NiCoO2 (R-3m), transition: Curie | r2SCAN linear response, Monte Carlo | Curie temperature by linear response: 453 K
Ga2HfS4 (#164) | HSE06 | calculated band gap: 1.26 eV